Computed values

TaMo3S5Se3 (#6), -1.5% uniaxial strain along [001]
functional: GFN1-xTB (tight binding)
density of states within about 0.4 eV of the Fermi level: 0.287 states/eV per atom
energy relative to the unstrained cell: 1.279 meV/atom
uniaxial stress, positive in tension: -1.549 GPa

Ca3Cd8 (Im-3m), on the lattice of Ca3Au8
functional: PBEsol
remark: doubtful
density of states within about 0.4 eV of the Fermi level: 0.447 states/eV per atom